Calculated properties

DFT-PBEsol predicts that the titanium molybdenum silicide Ti2MoSi2 (P4/mbm, tetragonal) has an atomic volume of 14.5 A^3/atom.
SevenNet-l3i5 (machine-learned potential) gives the Ba-Ni-Ga compound BaNi2Ga5 (Immm, orthorhombic) an atomic volume of 18.7 A^3/atom.
DFT-PBEsol gives Hf2ZrSiO8 (Pm, monoclinic) an atomic volume of 18.4 A^3/atom.
DFT-r2SCAN gives the bismuth tin antimonide Bi2Sn3Sb6 (R3m, rhombohedral) (under 1 GPa pressure) an atomic volume of 30.3 A^3/atom.
DFT-r2SCAN predicts that Ag2CuAsS4 (C2, monoclinic) has an atomic volume of 20.9 A^3/atom.
DFT-r2SCAN gives LaH3 (P63/mmc) an atomic volume of 12.3 A^3/atom.
r2SCAN+D3(BJ) predicts that W4S3Se5 (Pm, monoclinic) has an atomic volume of 19.5 A^3/atom.
DFT-r2SCAN predicts that Cu2CdSnS2Se2 (Amm2, orthorhombic) has an atomic volume of 22.8 A^3/atom.